At the hybrid DFT (HSE06) level, a defect pair of a substitutional nitrogen atom and a vacancy (N_{Ge}–V_{Ge}) in alpha-Ge (overall spin moment 1 μB when the defect charge is 0, 0 μB when it is -1) (remark: the spin is unsure; other motions may carry the capture; depends on the cell's size; such barriers missed their lab check, and real ones can be far lower) shows a Marcus barrier for electron capture in charge state 0 of 0.46 eV.
According to DFT (r2SCAN), a defect pair of a substitutional boron atom and a vacancy (B_{Si}–V_{Si}) in diamond cubic Si (overall spin moment 1 μB when the defect charge is 0, 2 μB when it is -1) (remark: the spin is unsure; the carrier changes its orbital on the way; such barriers missed their lab check, and real ones can be far lower) has a Marcus barrier for electron capture in charge state 0 of 0.02 eV and a Marcus hole-capture barrier, q = -1 of 0.19 eV.